[r2SCAN meta-GGA] Ca₂LaSi₆ [P6/mmm, No. 191]: real dielectric function ε1(633 nm) = -12, imaginary permittivity ε″ at 633 nm = 7.3
[r2SCAN meta-GGA] Ti3BBi [Cmcm]: real dielectric function ε1(633 nm) = 5.8, imaginary permittivity ε″ at 633 nm = 19